Computed values

crystal, system, theory, remark, result
α-cristobalite SiO2(101) with a single-silanol density of 4.9 nm⁻², "band of the Mo-C stretch of C bonded to Mo and O (mixed with the skeletal bend at C bonded to Mo and O; the higher in wavenumber of 2 such; one mode per cell) at the reacting site after the step Mo(CO)6 → Mo(CO)5* + CO, computational cell 1.6 nm² in area", DFT (PBEsol), "not checked against measurements; the product may have lower forms; rough, from few k-points", "integrated IR absorption intensity per cell, summed over both in-plane polarisations 8.9 km/mol"
fully passivated Si(100)-2×1 with one OH on each dimer atom along one side of the row and one H on each along the other, "band of the antisymmetric C-H stretch of CH2 bonded to C and N (the lower in wavenumber of 2 such; one mode per cell) at the reacting site after the step O-H* + Hf(NEtMe)4 → O-Hf(NEtMe)3* + HNEtMe, computational cell 1.2 nm² in area", DFT (PBEsol), "not checked against measurements; the product may have lower forms; rough, from few k-points", "integrated IR absorption intensity per cell, summed over both in-plane polarisations 38 km/mol"
β-Si3N4(0001) surface terminated with 6.0 NH2 and 6.0 NH per nm², "band of the rock of CH3 bonded to Si (mixed with the antisymmetric Si-C stretch of CH3 bonded to Si; skeletal bend at Si bonded to two C and two N; the 2nd highest in wavenumber of 4 such; one mode per cell) at the reacting site after the step N-H* + SiMe3(NMe2) → N-SiMe2(NMe2)* + CH4, computational cell 1.5 nm² in area", r2SCAN+rVV10, not checked against measurements; the product may have lower forms, surface-normal component of the infrared intensity per cell 8.2 km/mol